Simulation summary

Task: estimate the DFT (LDA) result for monoclinic Zn3Mg3S2Se3Te (Pm, no. 6) (remark: doubtful: it includes the strain energy of another functional's geometry).
Answer: enthalpy of formation -0.91 eV/atom

Q: What does rSCAN give for a two-dimensional (2D) nanosheet of epsilon-InSe (layer count 1) (remark: doubtful: it includes the strain energy of another functional's geometry)?
A: The enthalpy of formation is -0.66 eV/atom.

Q: What does r2SCAN+D3(BJ) give for orthorhombic VMo2WS8 (Pmm2, no. 25)?
A: The enthalpy of formation is -1.03 eV/atom.

Task: estimate the PW91 result for tetragonal ordered Mo0.5W0.5O3 (P4mm, no. 99).
Answer: enthalpy of formation -2.14 eV/atom

Q: What does DFT (r2SCAN) give for triclinic GaBAl6P8 (P1, no. 1)?
A: The enthalpy of formation is -0.60 eV/atom.

Task: estimate the r2SCAN+rVV10 result for monoclinic TiHfWNbO8 (Pm, no. 6) (remark: doubtful: it includes the strain energy of another functional's geometry).
Answer: enthalpy of formation -2.95 eV/atom

Task: estimate the SevenNet-l3i5+D3(BJ) (machine-learned potential) result for monoclinic In6Te2Se3S (Cm, no. 8).
Answer: enthalpy of formation -0.43 eV/atom

Task: estimate the DFT (PBEsol) result for monoclinic CuAg2Co (C2/m, no. 12).
Answer: enthalpy of formation 0.34 eV/atom

Task: estimate the DFT (PBE) result for orthorhombic HfO2 (Pca21, no. 29) (remark: doubtful: it includes the strain energy of another functional's geometry).
Answer: enthalpy of formation -3.53 eV/atom
Experimentally, HfO2 (phase not stated) has a formation enthalpy of -1110 kJ/mol.

Q: What does DFT (PBEsol) give for monoclinic Sn4CuAu3 (C2/m, no. 12)?
A: The enthalpy of formation is -0.19 eV/atom.

Q: What does MACE-MPA-0 (machine-learned potential) give for FeSi-type RuSi (P213, no. 198)?
A: The enthalpy of formation is -0.65 eV/atom.
Experimentally, RuSi (phase not stated) has a formation enthalpy of -67 kJ/mol (298 K).

Task: estimate the SevenNet-0 (machine-learned potential) result for trigonal Hg3Ru9B2C (P-3m1, no. 164) (remark: doubtful: it relaxed to a cell whose proportions differ from the given one's by over 8%).
Answer: enthalpy of formation 0.37 eV/atom

Task: estimate the PET-OMat-S (machine-learned potential) result for monoclinic MoWNbS6 (Cm, no. 8) (remark: doubtful: it includes the strain energy of another functional's geometry).
Answer: enthalpy of formation -0.89 eV/atom

Task: estimate the DFT (LDA) result for In2TeSe (C2/m) (remark: doubtful: it includes the strain energy of another functional's geometry).
Answer: enthalpy of formation -0.35 eV/atom

Task: estimate the DFT (PBE) result for hexagonal Al2H3P3O9 (P63/m, no. 176).
Answer: enthalpy of formation -2.03 eV/atom

Task: estimate the MACE-MPA-0 (machine-learned potential) result for orthorhombic NbTi3Si8 (Amm2, no. 38).
Answer: enthalpy of formation -0.54 eV/atom